Simulation summary

With DFT (LDA), we obtain for cation-codoped polar orthorhombic Hf₀.₅Zr₀.₅O₂ containing Sc (9.38% of cation sites) and P (9.38% of cation sites) (relaxed lattice parameters and positions (zero stress), one Hf₁₃Zr₁₃Sc₃P₃O₆₄ SQS, no configurational averaging) (remark: not checked against measurements) a lattice constant a of 5.224 Å, a lattice constant b of 4.962 Å and a lattice constant c of 5.004 Å.

With r2SCAN+rVV10, we obtain for perovskite BaZrO₃ with 1 In and 1 Ta both substituting for Zr per 8 formula units (most favorable arrangement found, cell and ions relaxed, space group P1̄, referred to pseudo-cubic axes a ≤ b ≤ c) (remark: not checked against measurements; its symmetry isn't settled) a lattice constant a of 4.178 Å, a lattice constant b of 4.178 Å, a lattice constant c of 4.192 Å, a volume per formula unit of 73.17 Å³ and a mean bond angle at the anions that join octahedra of 178.8 degrees.